compound; space group; case; theory; remark; result
Rh(CF3C(O)CC(CF3)O)* → Rh* + CF3C(O)CC(CF3)O* on Rh(211); -; -; optB88-vdW//rev-vdW-DF2; this method puts whole depositions too far uphill; reaction energy for separately adsorbed reactants and products 0.38 eV
β-phase Si3N4(0001) covered by 6.0 OH and 6.0 NH per nm²; -; "reaction O-H* + Ru(EtCp)2 → O-Ru(EtCp)* + EtCpH (Ru(EtCp)2 = bis(ethylcyclopentadienyl)ruthenium) at a full inhibitor layer of bis(dimethylamino)dimethylsilane (bound by SiMe2(NMe2)2 + H* → SiC4H12N* + C2H7N; 2.0 per nm²), surface cell area 1.50 nm², p = 10 Pa"; transition-state theory on optB88-vdW//r2SCAN+rVV10; "not checked against measurements; from a constrained structure, not a true saddle; the slab has a lower form; with estimated vibrations"; "Arrhenius activation energy at 250 °C, relative to the adsorbed state 4.07 eV; log10 of the first-order rate constant for reaction of the adsorbed species, in s⁻¹, at 250 °C -26.0; log10 of the reactive sticking probability at 250 °C -37.7"
Co_W–H_ad complex in free-standing monolayer 2H-WS2; -; -; dielectric-dependent range-separated hybrid r2SCAN; a charge is only barely stable; "equilibrium charge state at midgap 0.00 e; largest stable q (signed) 1 e; minimum stable charge state -2 e"
the reaction H2* + Cl* → HCl* + H* on Al/Sc-terminated Al3Sc(111); -; -; harmonic transition-state theory on rev-vdW-DF2; this method missed its lab check on barriers; "log10 of the forward rate coefficient in s⁻¹ per surface site at 200 °C, for unit coverages of the reactants -1.0; log10 of the forward rate coefficient in s⁻¹ per surface site at 300 °C, for unit coverages of the reactants 1.3; log10 of the forward rate coefficient in s⁻¹ per surface site at 400 °C, for unit coverages of the reactants 2.9; log10 of the reverse rate constant in s⁻¹ at 300 °C, per site at unit coverages 11.0"
reaction RuO(dmbd)* → RuO* + dmbd* on Ru(0001); -; dmbd: 2,3-dimethylbutadiene; rev-vdW-DF2; this method puts whole depositions too far uphill; reaction energy for separately adsorbed reactants and products -0.24 eV
anatase TiO2 with 3 Ge for Ti in 8 formula units; -; one quasi-random cell, stress-free, space group P2, the ideal anatase cell's axes a ≤ b; r2SCAN+rVV10; this method missed its lab check; "wavenumber of the soft transverse optical phonon polarised along a 198 cm⁻¹; soft TO mode frequency for E ∥ b 198 cm⁻¹; soft-mode frequency (E ∥ c) 328 cm⁻¹; relative weight of the soft mode in the phonon part of the permittivity (E ∥ a) 0.14; relative weight of the soft mode in the phonon part of the permittivity (E ∥ b) 0.14; fractional soft-mode contribution to ε_ion along c 0.15"
ZrSi2; Cmcm; Cl_Si, 4c Si position, closest atom Si at 2.60 Å; DFT (PBEsol); not checked against measurements; "ΔE_f relative to the most stable Cl site (Zr-rich limit set by E_f = 0 for a native defect) 0.00 eV; ΔE_f relative to the most stable Cl site (Si-rich limit set by E_f = 0 for a native defect) 0.21 eV; relative formation energy of Cl (most stable site = 0) at chemical potentials midway between the two limits 0.00 eV"
OH-terminated amorphous Al2O3 (7.2 OH nm⁻²); -; "reaction [C2H3O2]* + Mo(C6H6)2 → [C2H3O2]Mo(C6H6)* + C6H6 at a full inhibitor layer of acetic acid (bound by AcOH + OH* → C2H3O2* + H2O; 5.4 per nm²), surface cell area 1.11 nm², p = 10 Pa"; transition-state theory on rev-vdW-DF2//r2SCAN+rVV10; "not checked against measurements; a structure isn't fully relaxed; from a constrained structure, not a true saddle; one patch of a glass that a learned potential made; the reference layer relaxed to a lower form; the slab has a lower form; with estimated vibrations"; "log10 of the net turnover frequency in s⁻¹ at 150 °C, neglecting competing reactions -12.3; log10 of the net turnover frequency in s⁻¹ at 250 °C, neglecting competing reactions -9.5; log10 of the net turnover frequency in s⁻¹ at 350 °C, neglecting competing reactions -7.7"
fluorinated monoclinic ZrO2(-111) surface at a F coverage of 18.0 nm⁻²; -; reaction Zr(TMEDA)* + 4 F* → Zr vacancy + ZrF4(TMEDA)(g) (TMEDA = tetramethylethylenediamine) at a top Zr atom (originally bonded to already come out onto the surface, 6.4 Å from its site, and has 6 F), rebuilt surface geometry, in-plane cell area 1.33 nm²; r2SCAN+rVV10; "not checked against measurements; the surface has many rebuilt forms, and lower ones may exist; the surface is metastable, as it has a lower form"; desorption energy of the volatile etch product 3.25 eV
amorphous InGaZnO_x (In/Ga/Zn molar ratio 5/1/6); -; "O atom (of a hydroxyl; neighbours In at 2.15 Å (which has 5 O), In at 2.20 Å (6 O), Zn at 2.27 Å (5 O); H at 0.973 Å; 0.97 Å from the defect) at interstitial H (charge +1; as a hydroxyl; nearest metals Zn at 2.3 Å, In at 2.4 Å, In at 2.5 Å, Zn at 2.6 Å and In at 3.0 Å), smeared by 1 eV, energy axis anchored to the peak position measured for ZnO"; r2SCAN with a full core hole; "not checked against measurements; a learned potential made the glass"; "O K-edge XANES peak height (absolute cross section, peak 1 of 2) 1.47 Mb; O K-edge absorption cross section at the 2nd of 2 peaks 0.93 Mb"
amorphous GaZnO_x (Ga/Zn = 2/1); -; "O atom (neighbours Ga at 1.82 Å (which has 3 O), Zn at 1.89 Å (4 O), Ga at 1.95 Å (5 O); 3.1 Å from the defect) at an O vacancy holding one H (charge 0; as H on metal; the missing O was bonded to 3 Ga; nearest metals Ga at 1.7 Å, Ga at 1.7 Å, Ga at 2.0 Å, Ga at 3.3 Å and Zn at 3.4 Å)"; LAK on r2SCAN geometries; "a learned potential made the glass; this form is never the stable one in HSE06"; "s-projected atomic spin population (PAW sphere) 0.007 electrons; p-orbital spin population in the atom's PAW sphere 0.079 electrons"
Ti on the Hf sublattice at the 180° domain boundary on (100) in polar orthorhombic Hf0.5Zr0.5O2 (Pca2_1, No. 29); -; with the tetragonal pattern reversed and the polar layers in register, cations ordered in planes that alternate along c, charge 0, defect at (0, 0, 0) of the non-polar parent's cell, one defect per 51 Å² of wall; HSE06 on r2SCAN+rVV10 geometries; "not checked against measurements; the wall slides freely from some places; the wall is held partway through a step, so it depends on the defects' spacing"; defect binding energy at the domain wall, where positive values favor binding 0.146 eV
wurtzite AlN with Li on 16.7% of the cation sites and P on 16.7% of the cation sites; -; stress-free, one quasi-random Al32Li8P8N48 cell; DFT-LDA; the gap is narrow, which makes responses unsure; stiffened longitudinal acoustic velocity along c 9.22 km s⁻¹
bixbyite In2O3; Ia-3; Ni_In, charge 0, spin 1/2, on the In site with 6 O at a mean 2.18 Å, about Ci symmetry, nucleus: In with 6 O at 2.14 to 2.27 Å, 3.3 Å from the atom with the most spin, mean of 2 alike; PBEsol on HSE06 geometries; -; "C_Q(¹¹⁵In) 157 MHz; net unpaired spin inside the atomic Voronoi polyhedron 0.000 electrons"
PdAl; P213; V_Al; RPBE + dilute-defect thermodynamics; the same calculation in r2SCAN missed its lab check on diffusion in compounds; "apparent defect formation energy at 300 °C, stoichiometric composition 1.58 eV; effective formation energy at 300 °C with 0.2 at.% excess Al 2.30 eV; effective formation energy at 300 °C with 0.2 at.% excess Pd 0.86 eV"
Mo_5/NiAl(110) (clean surface); -; -; r2SCAN+rVV10; "this method missed its lab check; reactions weren't searched for, so a lower one may exist"; energy of the configuration with broken surface bonds relative to the lowest-energy intact one 0.13 eV
hydroxylated wurtzite ZnO(0001), with 5.6 bridging OH per nm²; -; "surface Zn atom (bonded to 3 O, and to Cl of the adsorbate; 1.4 Å below the adsorbate-free surface's top heavy atom; one of 3 alike) beside reacted BCl3 (split into BCl (on O) and 2 × Cl (on Zn)), coverage 0.92 per nm²"; r2SCAN on r2SCAN+rVV10 geometries; "the slab has an unscreened polarization field; other products may be lower"; "Zn Bader charge (ground state) 1.25 e; Zn Bader charge (core-hole state, incl. hole charge) 1.82 e; initial-state ΔBE(Zn 2p3/2) range across like atoms (max − min) 0.15 eV"
Cl⁻ + ZnCl⁺ ion-pair channel of gas-phase ZnCl2 under electron impact; -; -; r2SCAN-D4//ωB97X-D3(BJ); not checked against measurements; thermodynamic threshold energy at 0 K 9.92 eV
gaseous NbO(OMe)3; -; name: trimethoxooxoniobium; binary-encounter-Bethe (BEB) theory on Hartree-Fock orbitals with an ωB97M-V threshold; "not checked against measurements; Hartree-Fock's electronic state may differ from DFT's"; "total electron ionization cross section at 12 eV 0.152 Å²; total electron ionization cross section at 15 eV 1.27 Å²; total electron ionization cross section at 20 eV 4.42 Å²; total electron ionization cross section at 30 eV 10.0 Å²; total electron ionization cross section at 50 eV 15.3 Å²; total electron ionization cross section at 70 eV 17.1 Å²"
pyridine adsorbed on hydroxylated monoclinic HfO2(001), with 7.6 bridging OH per nm²; -; adsorbed as the whole molecule, 0.95 per square nanometre; r2SCAN+rVV10; -; "substrate deformation energy E_def,sub 0.46 eV; adsorbate distortion energy 0.02 eV; interaction energy of adsorbate and substrate frozen in their adsorbed geometries -1.61 eV; nonlocal dispersion contribution to the adsorption energy -0.41 eV"
TaSi2; P6222; solute Li atoms, chemical potentials bounded by the elemental phases or spontaneous vacancy formation, competing compounds not considered; optB86b-vdW on r2SCAN geometries; "the same calculation in r2SCAN missed its lab check; this route is in doubt"; "equilibrium activation energy Q for diffusion via Si vacancies in the Ta-rich limit, measured from its lowest-energy site 2.00 eV; activation energy for Si-vacancy-mediated diffusion at equilibrium under Si-rich conditions, referenced to the most stable site 2.82 eV"
Mo_4 cluster adsorbed on Cu(111); -; no reaction with the surface; r2SCAN+rVV10; this method missed its lab check; energy of the heaped or upright form less the flat-lying form 1.31 eV
gaseous AlBr3(NCMe); -; name: (acetonitrile)tribromoaluminium; ωB97M-V without VV10//ωB97X-D3(BJ); -; permanent electric dipole moment 9.89 D
wurtzite BeO; P63mc; S_O, charge state 0, defect concentration 1×10²⁰ cm⁻³, orientational average; r2SCAN + T-matrix and Boltzmann transport; this method missed its lab check; "κ_lat at 300 K with boundary scattering (L = 20 nm) 45.5 W/(m·K); κ_lat at 300 K with boundary scattering (L = 100 nm) 103 W/(m·K); κ_lat at 300 K with boundary scattering (L = 1000 nm) 170 W/(m·K)"